Calculated properties

formula	symmetry	system	functional	result	experiment
Nd5NSe4 (151)	C2/m	-	GGA-PBEsol	surface energy per unit area 0.61 J/m²	-
inverse spinel NiAl2O4	Imma	-	r²SCAN+U	V/N 9.3 Å³/atom	-
CuIn5S8	F-43m	-	r²SCAN	magnetization M 0.00 μB per atom	-
Au	P4_132	-	r²SCAN	equilibrium crystal shape (ECS) flatness 1; equilibrium crystal shape (ECS) elongation 1	-
RbAc2GaSe5	I4/mcm	-	HSE	calculated band gap 1.69 eV	-
Sr2RuMoO8	I-4	-	r²SCAN	enthalpy of formation -2.29 eV/atom	-
Ta3B2 (221)	P4/mbm	-	r²SCAN	surface energy per unit area 3.52 J/m²	-
LiTaS2	R3m	-	HSE06+D3	enthalpy of formation -1.53 eV/atom	-
HfOS	P4/nmm	-	HSE	calculated band gap 1.99 eV	-
SrRuSi	P4/nmm	-	GGA-PBEsol	enthalpy of formation -0.59 eV/atom	-
γ-CuI	-	-	r²SCAN+rVV10	enthalpy of formation -0.17 eV/atom	formation enthalpy = -0.351 eV/atom (298.15 K)
ScNi4As2	Cmmm	-	r²SCAN	enthalpy of formation -0.42 eV/atom	-
Sc2Ge2O7	I-42d	-	r²SCAN	volumetric mass density 5.18 g/cc; E_coh per atom 5.99 eV/atom	-
Y2PdGe6 (001)	C2/m	-	r²SCAN	work function Φ 5.09 eV	-
Ca3Ga3Ge2TaO14	P321	-	r²SCAN	activation energy for hole hopping 0.55 eV	-
Ba2BiInSe5	Cmc21	-	the study of doping limits (r²SCAN+rVV10, against HSE06's band edges)	p-type Fermi-level pinning energy above the valence-band maximum -0.21 eV; depth of the n-type pinning level below the bottom of the conduction band -0.10 eV	-
Cu8Al	P-31m	-	r²SCAN	incompressibility 155 GPa	-
YCu3Al2	P6/mmm	-	r²SCAN	V/N 15.7 Å³/atom	-
ScZrGe2	Cmcm	-	r²SCAN	mean formation energy of a set of vacancies 2.19 eV	-
SrZn2Si2 (112)	I4/mmm	-	r²SCAN	surface energy per unit area 0.81 J/m²	-
Li13W15N28	R3	neutral N vacancy	r²SCAN	change in net spin moment caused by a single vacancy 0.00 μB	-
Sc2Hf3Ir3Cu2Sn2Sb3 (01-16)	P3m1	-	r²SCAN	surface energy per unit area 1.60 J/m²	-
NiBO3	R-3	-	r²SCAN	calculated band gap 0.59 eV	-
L12 Ni3Pt	Pm-3m	-	r²SCAN	formation energy E_f of the most favorable swap defect between two different elements 0.29 eV	-